First-principles data

amorphous SiO$_2$ surface with an OH density of 4.1 nm⁻², reaction OH* + ethanedithiol → C2H5S2* + H2O (ethanedithiol = 1,2-ethanedithiol), 1.45 nm² slab cell, gas phase at 10 Pa by transition-state theory on ωB97M-V//r2SCAN+rVV10 (remark: r2SCAN+rVV10 missed its lab check on sticking probabilities; one patch of a glass that a learned potential made; the slab has a lower form) => Arrhenius activation energy referenced to the adsorbed state at 250 °C 1.80 eV, decadic logarithm of the rate coefficient in s⁻¹ for reaction out of the adsorbed state at 250 °C -7.0, log10 of the back-reaction rate constant in s⁻¹ at 250 °C 0.9, log10 of the reactive sticking probability at 250 °C -16.1